{"formula": "Ti2Nb2C3N", "sg": "R-3m", "case": "(11-20) surface, 4.6 Å film", "xc": "GGA-PBEsol", "surface energy γ [J/m^2]": 3.53}
{"formula": "ScAu8Ag2", "case": "(100)-oriented film, approximately 14 Å thick, indexed in the ordered unit cell, with Li on the outermost Ag sites", "xc": "r²SCAN", "remark": "doubtful", "electronic DOS in a window of about ±0.2 eV centered on the Fermi energy [states/eV per atom]": 0.239}
{"formula": "cubic HfMnIrRh", "sg": "F-43m", "case": "(110)-oriented surface, film thickness 4.4 Å", "xc": "HISS", "remark": "doubtful: it includes the strain energy of another functional's geometry", "surface energy γ [J/m^2]": 2.25}
{"formula": "tetragonal Ba2YO3F", "sg": "P4/nmm", "xc": "BLYP", "modulus of rigidity (Hill average) [GPa]": 33.22, "isotropic Young's modulus in the Voigt–Reuss–Hill (VRH) scheme [GPa]": 86.83, "c11 [GPa]": 122.7, "c12 [GPa]": 48.78, "c13 [GPa]": 51.29}
{"formula": "monoclinic CoCu5Al4", "sg": "C2/m", "case": "(010)-oriented surface, film thickness 7.9 Å", "xc": "GGA-PBEsol", "surface energy γ [J/m^2]": 1.57}
{"formula": "tetragonal Ti3InAl2", "sg": "P4/mmm", "xc": "optB88-vdW", "electronic DOS in a window of about ±0.4 eV centered on the Fermi energy [states/eV per atom]": 0.860}
{"formula": "rhombohedral Ca2BiS", "sg": "R-3m", "xc": "PET-OMat-S (machine-learned potential)", "lowest q = 0 optical phonon frequency ν_opt (minus sign if imaginary) [cm⁻¹]": 87.89}
{"formula": "Ba3V2O8", "sg": "R-3m", "xc": "DD-PBE0", "calculated VBM–CBM gap [eV]": 6.28, "expt.": "optical gap 4.0 eV (rhombohedral, fundamental absorption boundary, optical absorption)"}
{"formula": "rhombohedral Co4Ga3Sn", "sg": "R-3m", "case": "neutral cobalt-on-gallium antisite defect (8-fold site), 32-atom simulation cell", "xc": "GGA-PBEsol", "electronic DOS in a window of about ±0.4 eV centered on the Fermi energy [states/eV per atom]": 0.688, "spin polarization around the Fermi energy [%]": -10.06, "cell spin magnetic moment [μB]": 10.15, "highest spin magnetic moment among all atomic sites [μB]": 1.664}
{"formula": "Hf6Fe5Ni", "sg": "Immm", "xc": "GGA-PBEsol", "calculated VBM–CBM gap [eV]": 0.00}
{"formula": "monoclinic Fe2Co3Pt2Ni", "sg": "C2", "case": "substitutional lithium impurity at the nickel site, sublattice concentration 1/4", "xc": "GGA-PBEsol", "electronic DOS in a window of about ±0.4 eV centered on the Fermi energy [states/eV per atom]": 1.000, "spin polarization around the Fermi energy [%]": -38.95, "cell spin magnetic moment [μB]": 46.7, "highest spin magnetic moment among all atomic sites [μB]": 2.843}
{"formula": "orthorhombic Ba2Zn4AlSn3", "sg": "C222", "case": "substitutional nickel impurity at the zinc site (site 2 of 3), sublattice concentration 1/12", "xc": "SOGGA", "remark": "doubtful: it includes the strain energy of another functional's geometry", "substitution energy E_sub [eV]": 0.25}
{"formula": "Ca2Ga2O5", "sg": "Ima2", "case": "P substituting for Ga (6-fold site), 1 in 8", "xc": "r²SCAN", "substitution energy E_sub [eV]": 3.07}
{"formula": "tetragonal SrPdAuAs2", "sg": "P4/nmm", "xc": "r²SCAN", "cell length a [Å]": 4.513, "lattice parameter c [Å]": 10.28, "calculated density [g/cm^3]": 8.582, "average nearest-neighbor distance ⟨dNN⟩ [Å]": 2.717, "shortest nearest-neighbor distance [Å]": 2.480}
{"formula": "tetragonal TiVGe", "sg": "P4/nmm", "case": "(101)-oriented surface, film thickness 9.5 Å", "xc": "DFT-LDA", "electronic DOS in a window of about ±0.2 eV centered on the Fermi energy [states/eV per atom]": 0.974}
{"formula": "LiYbO2", "case": "(001) film, about 7 Å thick", "xc": "GGA-PBEsol", "workfunction [eV]": 3.79}
{"formula": "rhombohedral dizirconium carbide (Zr2C)", "sg": "R-3m", "xc": "PET-OMAD-S (machine-learned potential)", "heat of formation [eV atom⁻¹]": -0.68}
{"formula": "tetragonal Mg2ZnN2", "sg": "I4/mmm", "case": "(110)-oriented surface, film thickness 6.6 Å", "xc": "r2SCAN+D3(BJ)-ATM", "surface energy γ [J/m^2]": 0.88}
{"formula": "rhombohedral RbRuCl6", "sg": "R-3m", "case": "substitutional fluorine impurity at the chlorine site, sublattice concentration 1/24", "xc": "r2SCAN-L", "remark": "doubtful: it includes the strain energy of another functional's geometry", "substitution energy E_sub [eV]": -1.43}
{"formula": "LaVO3", "sg": "Pnma", "case": "(100) surface, 8.2 Å film", "xc": "HSE", "remark": "not the ground state; doubtful: it includes the strain energy of another functional's geometry", "surface energy γ [J/m^2]": 1.25}
{"formula": "trigonal BaSrS2O8", "sg": "P-3m1", "case": "substitutional selenium impurity at the sulfur site, sublattice concentration 1/6", "xc": "HSE", "calculated max. energy gap near EF [eV]": 6.641, "calculated energy separation between the highest filled and lowest empty states [eV]": 6.641}
{"formula": "Ba2TiMnSe6", "case": "(10-10) film, about 12 Å thick, with S for the outermost Se", "xc": "PBEsol+DMFT", "maximum dynamically screened moment of a d shell in the paramagnetic state [μB]": 2.988, "maximum equal-time d-shell moment [μB]": 3.251}
{"formula": "tetragonal RbSrCl2Br", "sg": "P4/mbm", "case": "(100)-oriented surface, film thickness 7.6 Å", "xc": "WC", "ionization potential (IP) [eV]": 6.54}
{"formula": "PdSnSe4", "case": "neutral selenium-on-tin antisite defect in a sheet, 36-atom simulation cell", "xc": "MS-B86bl", "ionization potential (IP) [eV]": 5.67}